First-principles data

compound & case & functional & remark & result \\
\hline
amorphous InGaZnO4 (cooled at 3 K/ps) & Ga atom (neighbours O at 1.82, 1.84 and 1.88 Å; H at 1.63 Å; nearest metal In at 2.89 Å; 1.63 Å from the defect) at interstitial H (charge -1; as H on metal; nearest metals Ga at 1.6 Å, In at 2.1 Å, Zn at 2.6 Å, Zn at 3.2 Å and Zn at 3.3 Å) & HSE06 on r²SCAN geometries & such values missed their lab check; a learned potential made the glass; usually not the lowest form at this charge; includes a lasting rearrangement of the glass & nuclear quadrupole coupling constant C_Q of ⁷¹Ga 12.7 MHz; electric field gradient asymmetry parameter 0.81 \\
F-covered monoclinic HfO$_{2}$($\bar{1}$11), 18.3 F atoms/nm² & ligand transfer F* + AlCl(CH3)2 → Cl* + AlF(CH3)2, which hands Cl to a top Hf atom (originally bonded to 5 F and 3 O; already with 1 Cl in place of as many F), 1.31 nm² supercell & rev-vdW-DF2//r²SCAN+rVV10 & not checked against measurements; the starting surface has a lower form; the surface is metastable, as it has a lower form & reactant adsorption energy before reaction (negative means binding) -1.15 eV; final-state energy before desorption, relative to the separated reactants -0.57 eV \\
SiOCH, modeled as methylated amorphous SiO$_{2}$ with 2.8 Si-CH$_{3}$ and 1.4 OH per nm² & reaction O-H* + SiH4 → O-SiH3* + H2, supercell area 1.45 nm², p$_{gas}$ = 10 Pa & transition-state theory on optB88-vdW//r²SCAN+rVV10 & not checked against measurements; one patch of a glass that a learned potential made; the slab may have a lower form & log10 of the rate coefficient for desorption of the gaseous product in s⁻¹ at 250 °C 12.1 \\
bare (0001) face of ruthenium & bis(ethylcyclopentadienyl)ruthenium adsorbed on a full inhibitor layer of thiophene (bound by thiophene → C4H4S*; 2.5 per nm²), surface cell area 1.57 nm² & transition-state theory on rev-vdW-DF2//r²SCAN+rVV10 & not checked against measurements; with estimated vibrations & k$_{B}$ T² d ln k$_{des}$/dT for molecular desorption at 250 °C 0.76 eV; log10(k$_{des}$/s⁻¹) for molecular desorption at 150 °C 9.1; log10(k$_{des}$/s⁻¹) for molecular desorption at 250 °C 10.9; log10(k$_{des}$/s⁻¹) for molecular desorption at 350 °C 12.1 \\